Simulation summary

With PBE0-D3(BJ)//ωB97X-D3(BJ), we obtain for an intermediate of the gas-phase ligand exchange Hf(N(CH3)2)4 + AlH(CH3)2 → HfH(N(CH3)2)3 + Al(N(CH3)2)(CH3)2 (singlet, with both the old and the new bonds) (remark: not checked against measurements) an enthalpy at 298 K relative to the separated reactants of -160.3 kJ/mol.
With vdW-DF2, we obtain for trisilylamine adsorbate on a bare titanium(0001) surface (coverage 0.84 per nm², reacted: split into Si3NH3 (on Ti) and 6 × H (on Ti), 6 Si-H bonds opened) (remark: the same calculation in r2SCAN+rVV10 missed its lab check) a reactive adsorption energy from the gas (negative if exothermic) of -7.15 eV.
With CCSD(T)//ωB97X-D3(BJ), we obtain for the gas-phase dissociative ionization e⁻ + AsMe2Ph → AsMePh + CH3⁺ + 2 e⁻ (remark: not checked against measurements) a thermochemical threshold energy at 0 K of 12.47 eV.
With harmonic transition-state theory on RPBE//rev-vdW-DF2, we obtain for the reaction CoCp(CO)2* → CoCp(CO)* + CO* on Co/Si-terminated CoSi(100) precovered with 14.1 Si per nm² (1.56 nm² cell) (remark: the surface itself rearranges; only an estimate, as no saddle converged; may be too fast, as any rise to the separated fragments isn't counted; the reactant is unbound in this method, so this means little) a log10 of the forward rate constant in s⁻¹ (200 °C) of 10.6, a log10 of the forward rate constant in s⁻¹ (300 °C) of 10.9 and a log10 of the forward rate constant in s⁻¹ (400 °C) of 11.1.
With ωB97M-V/SMD//B3LYP-D4, we obtain for neutral aqueous hydrolysis of Si(OH)3–OSi(OH)2F (a cluster mimicking SiO2) at the Si–O bond (3 further explicit waters, in pure water, associative path) (remark: this method missed its lab check) an electronic energy of the product complex relative to the separated reactants of -47.6 kJ/mol.
With r2SCAN+rVV10//rev-vdW-DF2, we obtain for OOH adsorbed on the Ru(0001) surface precovered with 5.9 × 10^14 Cl atoms/cm² (1.02 nm² cell) (remark: the same calculation in rev-vdW-DF2 missed its lab check on clean surfaces; an adsorbed state may be short-lived) a formation energy (against H2O(g) and H2(g)) of 3.33 eV.
Calculations on the band of the bend of SiH bonded to three C (mixed with the motion of the slab's own bonds; skeletal bend at C bonded to four Si; the 3rd highest in wavenumber of 3 such; one mode per cell) at the reacting site after the step SiH4(g) → SiH3* + H* (at two bonded surface atoms (bare Si and bare C)) on otherwise H-covered 4H-SiC(11-20) (1.1 nm² cell) with r2SCAN+rVV10 (remark: the product may have lower forms; less sure, as it couples to atoms that were held) yield a share of the named motion in the band of 22 %.
With RPBE on rescaled r2SCAN geometries, we obtain for a free-standing (110) nanofilm (thickness 1.19 nm) of cubic ScAl [Pm-3m, no. 221] (5 atomic layers, 300 K, current along [1-10]) (remark: not checked against measurements) a ballistic conductance per width of 5.59 G₀/nm, a ballistic conductance per cross-sectional area of 0.359 ×10¹⁵ S/m², a ratio to the bulk's ballistic conductance per area of 0.925 and a ratio to the bulk's conductivity (at the same constant relaxation time) of 0.676.